Computed values

1. Sc3TiN4 in Pm-3m, on the lattice of YSc3N4: RPBE net magnetic moment 0.0 μB per atom
2. PdNi2 in Immm, under uniaxial strain of +0.75% in the [001] direction: DFT (PBE) net magnetic moment 0.6 μB per atom
3. HoAgS2 in I41/amd, using the HoAgSe2 cell parameters: r2SCAN meta-GGA net magnetic moment 1.0 μB per atom
4. RePdAgIn in F-43m: DFT (PBEsol) net magnetic moment 0.5 μB per atom